| compound | space group | system | method | remark | result |
|---|---|---|---|---|---|
| zinc-blende BeS | No. 216 | Si(Be) center, substitution level 1/27 | hybrid DFT (HSE06) | doubtful: it includes the strain energy of another functional's geometry | substitution energy 5.33 eV |
| Y₃Sc₂InN₆ | No. 8 | Ti(Y) center (site 2 of 3), substitution level 1/6 | DFT (r2SCAN) | - | lattice parameter along the a axis 17.10 angstrom; unit cell dimension b 3.305 angstrom; c lattice constant 5.754 angstrom; ⟨d⟩ from the doped site to its 6 NNs 2.227 angstrom; atomic volume change ΔΩ/Ω_0 -3.544 % |